Calculated properties

Crystal, Symmetry, System, Method, Remark, Result
ZrN, Fm-3m, "randomly placed N vacancies, 5.8 per 100 lattice sites, or 12% of the N sites", DFT (PBEsol), -, typical distance from N to the nearest N 3.20 Å; typical distance from N to the nearest Zr 2.25 Å; typical distance from Zr to the nearest Zr 3.15 Å
structurally amorphous Ta₃₀Ti₄₅N₂₅, -, melt-quenched, DFT (PBEsol), one sample is partly crystalline; a learned potential made the glass, typical distance from N to the nearest N 2.87 Å; typical distance from N to the nearest Ta 2.11 Å; typical distance from N to the nearest Ti 2.02 Å; typical distance from Ta to the nearest Ta 2.78 Å; typical distance from Ta to the nearest Ti 2.76 Å; typical distance from Ti to the nearest Ti 2.71 Å